| formula | space group | case | theory | result |
|---|---|---|---|---|
| ZnH$_{2}$ | P4$_{2}$/mnm, no. 136 | carriers: electrons | full matrix elements in PBEsol, on HSE06's bands | electron mobility μ$_{e}$ (full matrix elements) 920 cm² V⁻¹ s⁻¹ |
| Sb$_{4}$O$_{4}$BrF$_{3}$ | Pc, no. 7 | - | r2SCAN+rVV10 with the gap of HSE06, with independent particles | extinction coefficient k of the film at 193 nm 1.13; 193 nm refractive index (RI) of the film 2.19 |
| Fe$_{3}$NiP$_{10}$S$_{2}$ | P$\bar{1}$, no. 2 | - | HSE06 with spin-orbit coupling | E$_{g}$ (HSE06+SOC) 0.23 eV; signed inversion gap at the HSE06 level (positive if normal, negative if inverted) 0.31 eV |
| Te2S | C2 | - | DFT-r2SCAN | formation energy 0.03 eV/atom |
| BiInS2 | P-3m1 | - | optB86b-vdW | magnetic moment per atom 0.00 Bohr magnetons per atom |
| CuBeO$_{2}$ | P4$_{2}$/mmc, no. 131 | temperature: 300 | Boltzmann equation in PET-MAD, on a structure that the potential relaxed and DFT didn't | coherence (tunnelling) conductivity normalised to total κ$_{L}$ at 300 K (BTE, MLIP force constants) 0.81 %; τ$_{4ph}$⁻¹/τ$_{tot}$⁻¹ for heat-carrying phonons at T = 300 K (machine-learned potential, Boltzmann equation) 5.4 %; Λ$_{50}$ at 300 K (phonon BTE, MLIP) 80.2 nm; lattice thermal conductivity along the a axis at 300 K from the Boltzmann transport equation with a machine learning interatomic potential 56.01 W/m·K; κ$_{ph}$,b (300 K, MLIP + BTE) 56.01 W/m·K; κ$_{L}$,c(300 K) from MLIP + phonon BTE 38.07 W/m·K |
| Li$_{3}$Se$_{4}$ | P1, no. 1 | - | r2SCAN+rVV10 | atomic volume 21.6 Å^3/atom |
| Cd$_{3}$Sb$_{2}$O$_{8}$ | I4$_{1}$/a, no. 88 | - | DFT-r2SCAN | theoretical density 7.04 g cm⁻³; decomposition energy (negative if stable) 47 meV/atom; cohesive energy 3.84 eV/atom |
| Ti$_{6}$Be$_{2}$BC$_{6}$ | R$\bar{3}$m, no. 166 | nonmagnetic calculation | DFT-r2SCAN | theoretical density 4.45 g cm⁻³; cohesive energy 6.60 eV/atom; density of states at the Fermi level 0.171 per eV per atom |
| Sc$_{2}$Os$_{3}$Al | P6$_{3}$/mmc, no. 194 | - | DFT (LDA) | theoretical density 11.99 g cm⁻³; decomposition energy (negative if stable) 34 meV/atom; density of states at the Fermi level 0.94 per eV per atom |
| ZnBe$_{4}$Se$_{5}$ | R3m, no. 160 | - | DFT-r2SCAN | shear modulus G 48 GPa; modulus of elasticity 119 GPa |
| LiBeSb | R3m | - | DFT-HSE06 | assured HSE06 electron DOS effective mass 2.47 m0; minimum vertical separation between the two lowest conduction bands near the CBM (HSE06, up to 5 eV) 0.09 eV; limited electron density-of-states effective mass (HSE06) 2.22 m0 |
| Cs$_{2}$SnGe | P$\bar{4}$2c, no. 112 | - | DFT-r2SCAN | bulk modulus K 12 GPa |
| Nb$_{3}$SiO$_{6}$F$_{6}$ | Im$\bar{3}$m, no. 229 | (1 1 1) surface plane | DFT-r2SCAN | work function Φ 6.04 eV |
| GdMnCu$_{4}$ | Cmmm, no. 65 | - | DFT-r2SCAN | bulk modulus K 107 GPa |
| Sc$_{2}$VMoC$_{4}$ | P6$_{3}$/mmc, no. 194 | (10$\bar{1}$2) surface plane | DFT-PBEsol | work function Φ 3.63 eV |